Formula & Symmetry & System & Method & Remark & Result \\
\hline
hcp Zn & P63/mmc & (10-10) surface, 6.8 Å film & RPBE & doubtful & density of states within about 0.4 eV of the Fermi level 0.338 states/eV per atom \\
InGaTeSe & P2/m, no. 10 & - & PBEsol+SOC & - & density of states within about 0.4 eV of the Fermi level 0.394 states/eV per atom \\
IrSn2 & Fm-3m & Pt substituting for Ir, 12.5% Pt & BLYP & doubtful & density of states within about 0.4 eV of the Fermi level 0.444 states/eV per atom \\
Ti2CN & P4/mmm, no. 123 & Sn atom occupying a Ti lattice site (next to 2 C and 4 N), 1 out of 16 & DFT-PBEsol & - & density of states within about 0.4 eV of the Fermi level 0.292 states/eV per atom \\
MnFe2Pt3Ni6 & Pmm2, no. 25 & Li atom occupying a Ni lattice site (site 1 of 6), Li doping level: 8.33% & DFT-PBEsol & - & density of states within about 0.4 eV of the Fermi level 0.832 states/eV per atom; spin polarisation near the Fermi level -25.54 %; net spin moment of the cell 27.66 μB; largest spin moment on one atom 3.347 μB \\
1T-PtSSe & - & neutral S self-interstitial, supercell of 27 atoms & PBE+D3(BJ) & - & density of states within about 0.4 eV of the Fermi level 0.282 states/eV per atom \\
TaWGe2Si2 & Amm2, no. 38 & Ga atom occupying a Ge lattice site (next to 5 Si, 2 Ta and 3 W), 1 out of 12 & DFT (LDA) & - & density of states within about 0.4 eV of the Fermi level 0.282 states/eV per atom \\
Cu12AlZnBi2 & P-6m2, no. 187 & - & r²SCAN+rVV10 & - & density of states within about 0.4 eV of the Fermi level 0.301 states/eV per atom \\
Sn2GeSi & P3m1, no. 156 & Ga atom occupying a Si lattice site (next to 1 Ge and 3 Sn), 1 out of 8 & DFT (LDA) & - & density of states within about 0.4 eV of the Fermi level 0.129 states/eV per atom \\
MoN & P63/mmc & O substituting for N, 25% O & DFT (LDA) & - & density of states within about 0.4 eV of the Fermi level 0.569 states/eV per atom \\
SrFeCO2 & P4/mmm, no. 123 & - & DFT-PBE & - & density of states within about 0.4 eV of the Fermi level 0.440 states/eV per atom; spin polarisation near the Fermi level -24.23 %; largest spin moment on one atom 2.072 μB \\
PtNiS2 & R3m, no. 160 & neutral Pt vacancy defect, supercell of 28 atoms & DFT (LDA) & - & density of states within about 0.4 eV of the Fermi level 0.610 states/eV per atom \\
Si2CGe & Pmn21, no. 31 & B atom occupying a C lattice site, B doping level: 12.5% & r²SCAN+D3(BJ) & - & density of states within about 0.4 eV of the Fermi level 0.079 states/eV per atom \\
Cr2Tl & I4/mmm, no. 139 & neutral Tl antisite on the Cr site, supercell of 27 atoms & AM05 & - & density of states within about 0.4 eV of the Fermi level 0.949 states/eV per atom \\
VNbSe4 & P-6m2, no. 187 & - & DFT-PBE & - & density of states within about 0.4 eV of the Fermi level 0.575 states/eV per atom; spin polarisation near the Fermi level -12.75 %; largest spin moment on one atom 1.101 μB \\
TiCoSi & Pnma, no. 62 & - & DFT (LDA) & - & density of states within about 0.4 eV of the Fermi level 0.766 states/eV per atom \\
PtAuSn8 & C2, no. 5 & neutral Au antisite on the Sn site (site 2 of 2), supercell of 30 atoms & vdW-DF & - & density of states within about 0.4 eV of the Fermi level 0.417 states/eV per atom \\
GeSi2C2Sn & Cm, no. 8 & Ga atom occupying a Si lattice site, 1 out of 10 & DFT-PBE & - & density of states within about 0.4 eV of the Fermi level 0.148 states/eV per atom \\
FeCo2Ni & P3m1, no. 156 & - & DFT-PBEsol & - & density of states within about 0.4 eV of the Fermi level 1.055 states/eV per atom; spin polarisation near the Fermi level -36.37 %; largest spin moment on one atom 2.282 μB \\
Cu2TlTe2 & I4/mmm, no. 139 & Ni atom occupying a Cu lattice site, Ni doping level: 25% & DFT-PBE & - & density of states within about 0.4 eV of the Fermi level 0.447 states/eV per atom \\
TaNbN & P3m1 & - & PBE+rVV10L & - & density of states within about 0.4 eV of the Fermi level 0.414 states/eV per atom \\
Si7C & R3, no. 146 & - & DFT-PBE & doubtful & density of states within about 0.4 eV of the Fermi level 0.152 states/eV per atom \\
Li7Mg & P-6m2, no. 187 & neutral Li vacancy defect (site 3 of 3), supercell of 48 atoms & DFT-PBEsol & - & density of states within about 0.4 eV of the Fermi level 0.457 states/eV per atom \\
SnGeSi & P3m1 & Al substituting for Ge (next to 3 Ge and 1 Sn), 1 in 8 & DFT (LDA) & - & density of states within about 0.4 eV of the Fermi level 0.134 states/eV per atom \\
B2 AlIr & - & - & DFT-r2SCAN & doubtful & density of states within about 0.4 eV of the Fermi level 0.234 states/eV per atom \\
Mo7W & Im-3m, no. 229 & neutral Mo antisite on the W site, supercell of 32 atoms & rSCAN & - & density of states within about 0.4 eV of the Fermi level 0.600 states/eV per atom \\
NbH & I4/mmm & - & DFT-PBEsol & - & density of states within about 0.4 eV of the Fermi level 0.505 states/eV per atom \\
Ni3Cu2Ag3Sn4 & P2/m, no. 10 & - & BLYP & doubtful: it relaxed to a cell whose proportions differ from the given one's by over 8% & density of states within about 0.4 eV of the Fermi level 0.467 states/eV per atom \\
B20 RhGe & P213, no. 198 & As atom occupying a Ge lattice site, 1 out of 16 & rev-vdW-DF2 & - & density of states within about 0.4 eV of the Fermi level 0.298 states/eV per atom \\
Ge5Si3C4 & Pm, no. 6 & Ga atom occupying a Ge lattice site (site 2 of 5), Ga doping level: 10% & DFT (LDA) & - & density of states within about 0.4 eV of the Fermi level 0.074 states/eV per atom \\
FeGa & Pm-3m, no. 221 & Li atom occupying a Ga lattice site, 1 out of 16 & DFT-r2SCAN & - & density of states within about 0.4 eV of the Fermi level 0.777 states/eV per atom; spin polarisation near the Fermi level -63.70 %; net spin moment of the cell 36.89 μB; largest spin moment on one atom 2.645 μB \\
HfZr3CN3 & R3m & neutral Hf vacancy, 32-atom cell & DFT-PBEsol & - & density of states within about 0.4 eV of the Fermi level 0.234 states/eV per atom \\